Crystal & Space group & Method & Result \\
\hline
Cd3SnCl8 & R-3m & r2SCAN+rVV10 shifted to the HSE06 gap & ordinary-ray index of refraction at a wavelength of 589 nm 2.01; n (E ∥ c, λ = 589 nm) 1.94 \\
NbCa5N5 & No. 8 & r²SCAN & mean Ca Bader volume 13.5 Å^3; mean Nb Bader volume 12.6 Å^3; mean N Bader volume 19.9 Å^3 \\
PtPd12Mg3 & No. 123 & r²SCAN & formation energy -0.4 eV/atom \\
Ga2Zn2AgCu2 & No. 12 & r²SCAN & bare plasma frequency ωpl 7.72 eV; square root of the mean-square Fermi velocity 11.4 ×10⁵ m/s; product of resistivity and mean free path 9.77 ×10⁻¹⁶ Ω m²; smallest principal plasma frequency 5.79 eV; maximum Drude plasma frequency 8.73 eV; figure of merit ρλ along the optimal transport axis 7.95 ×10⁻¹⁶ Ω m² \\